Computed values

| Compound | Case | Functional | Remark | Base-10 logarithm of the per-bond Eyring rate (s⁻¹) in neat water at 80 °C | Base-10 logarithm of the per-bond Eyring rate (s⁻¹) in neat water at 160 °C |
|---|---|---|---|---|---|
| the aqueous cleavage of the Si-P bond of SiF3-PH2 (a cluster model of phosphorus-doped silicon) by water | 3 further explicit waters, in pure water, associative path | r²SCAN-D4/SMD//B3LYP-D4 | this method missed its lab check; the change with temperature is unreliable | 7.5 | 6.9 |